First-principles data

Q: What does DFT-r2SCAN give for a phosphorus dopant on a silicon site in beta-Si₃N₄ in P6₃/m?
A: The minimum P–N interatomic distance in charge state -1 is 1.72 Å, the distance of the P atom from the lattice site, charge -1 is 1.38 Å, the minimum P–N interatomic distance in charge state -3 is 1.78 Å and the distance of the P atom from the lattice site, charge -3 is 1.79 Å.

Q: What does optB88-vdW//r2SCAN+rVV10 give for the reaction O-H* + MoCl5 → O-MoCl4* + HCl at a full inhibitor layer of (dimethylamino)trimethylsilane (bound by SiMe3(NMe2) + H* → SiC3H9* + C2H7N; 2.8 per nm²) on amorphous SiO₂ film surface with an areal OH density of 4.1/nm² (1.45 nm² cell) (remark: not checked against measurements; an unconfirmed saddle; one patch of a glass that a learned potential made; the slab has a lower form)?
A: The apparent barrier (transition state vs. separated reactants) is 1.60 eV, the Ea from the adsorbed state is 2.36 eV and the shift of the transition-state energy by the inhibitor, inhibited less uninhibited surface, each at its best site is 2.23 eV.

Q: What does r2SCAN+rVV10 give for an inhibitor layer of 1-octanethiol (bound by OctSH → C8H17S* + ½ H2) on clean (110) surface of molybdenum (1.54 nm² cell, 0.7 molecules per nm²)?
A: The van der Waals footprint of the molecules as a fraction of the surface area is 0.33, the diameter of the largest pinhole in the layer is 8.8 Å and the mean height of the topmost atoms of the molecules above the surface is 4.9 Å.

Task: estimate the r2SCAN+rVV10//rev-vdW-DF2 result for the reaction Al(Me-amd)* → Al* + Me-amd* on Al-terminated θ-CuAl2(001) precovered with 8.2 N per nm² (1.46 nm² cell, Me-amd: N,N'-dimethylacetamidinate) (remark: the same calculation in rev-vdW-DF2 missed its lab check on clean surfaces' barriers; the saddle has no imaginary mode on a rigid slab; the surface itself rearranges; the search may have missed a lower arrangement of the layer; may include a further rebuilding of the surface; the barrier may be too low, as DFT didn't follow the whole path; DFT didn't follow the whole path; it binds differently on the clean surface).
Answer: change in transition-state energy from the clean surface, with both energies relative to the gas 0.33 eV

Task: estimate the transition-state theory on r2SCAN+rVV10 result for one CO2 molecule in organosilicate glass (SiCOH) with CH2 as a quarter of its bridges (modelled as Si32C16O48H32) (at one cell's bottleneck, in a ring of 7 Si and 7 O atoms, centred 2.45 Å from the nearest atom of the undisturbed glass, closest contact O to H 2.58 Å) (remark: not checked against measurements; the glass is a bond-switching model; uncertain by an order of magnitude or more; a real film may be far more permeable).
Answer: decadic logarithm of the gas permeability coefficient in mol·m⁻¹·s⁻¹·Pa⁻¹ for that cell at infinite dilution and 200 °C -17.0 and decadic logarithm of the gas permeability coefficient in mol·m⁻¹·s⁻¹·Pa⁻¹ for that cell at infinite dilution and 400 °C -16.6

Q: What does ωB97M-V without VV10//ωB97X-D3(BJ) give for gaseous ZnEt(SMe) (name: ethyl(methanethiolato)zinc)?
A: The net dipole moment is 1.79 D.

Q: What does PBEsol on rescaled r2SCAN geometries give for a self-supporting film (orientation (110), thickness 0.63 nm) of RhAl in Pm3̄m (3 atomic layers, with 8 H atoms/nm² adsorbed in an ordered layer on the top face) (remark: not checked against measurements)?
A: The adsorption energy per H atom relative to ½ H₂ (negative = bound, no ZPE) is -0.63 eV.

Q: What does DFT-PBEsol give for AlN (wurtzite), Mg content 16.7% and Ta content 8.33% of cation sites ((0001) film at 0% biaxial strain, one quasi-random Al36Mg8Ta4N48 cell) (remark: not checked against measurements)?
A: The longitudinal acoustic velocity along c (open circuit) is 8.60 km s⁻¹.

Task: estimate the harmonic transition-state theory on optB88-vdW//rev-vdW-DF2 result for the reaction Ru(dmbd)(CO)2* → Ru(dmbd)(CO)* + CO* on Ru(10-15) (dmbd: 2,3-dimethylbutadiene) (remark: the same calculation in rev-vdW-DF2 missed its lab check on barriers; the barrier may be far too high, as the path may not begin at the reactant's lowest pose; the path may not begin at the reactant's pose).
Answer: log10 kb (s⁻¹ per site, unit coverages) at 300 °C 8.7

Q: What does r2SCAN + Boltzmann transport with a constant mean free path give for Hf₂CuGe₄ in Cmcm (r2SCAN structure, axes c < a < b) (remark: not checked against measurements)?
A: The transverse ordinary magnetoresistance Δρ/ρ0 (three-axis mean, B × mean free path = 100 T·nm) is 3.9 %, the transverse ordinary magnetoresistance Δρ/ρ0 (three-axis mean, B × mean free path = 1000 T·nm) is 84 %, the orbital Δρ/ρ (B ∥ I, three-axis average, Bℓ = 100 T nm) is 2.0 % and the orbital Δρ/ρ (B ∥ I, three-axis average, Bℓ = 1000 T nm) is 24 %.

Q: What does DFT-r2SCAN give for wz-Al₀.₆₇Sc₀.₃₃N with a cation-site Gd concentration of 4.17% (stress-free, one quasi-random Al30Sc16Gd2N48 cell, uniform polarization reversal through the layered hexagonal structure) (remark: the same calculation in r2SCAN+rVV10 missed its lab check; real films switch at far lower fields)?
A: The intrinsic coercive field from the maximum slope of the switching path, forward is 13.9 MV/cm and the backward intrinsic coercive field (maximum-slope estimate from the switching path) is 14.9 MV/cm.

Q: What does HSE06 + Boltzmann transport with a constant relaxation time give for NbNiP in Pnma (r2SCAN structure, axes b < a < c) (remark: the same calculation in r2SCAN missed its lab check on Hall coefficients for a constant mean free path; the mean Hall coefficient's sign depends on the scattering that is assumed)?
A: The low-field ordinary Hall constant at 295 K for a field applied along the a direction (positive if hole-like) is 5.75 ×10⁻¹⁰ m³/C, the ordinary Hall effect (OHE) coefficient in a weak b-axis magnetic field at 295 K (negative for electrons) is 16.7 ×10⁻¹⁰ m³/C, the weak-field ordinary Hall constant at 295 K for a c-axis field (positive if hole-like) is -44.6 ×10⁻¹⁰ m³/C and the orientationally averaged weak-field ordinary Hall coefficient at 295 K is -7.38 ×10⁻¹⁰ m³/C.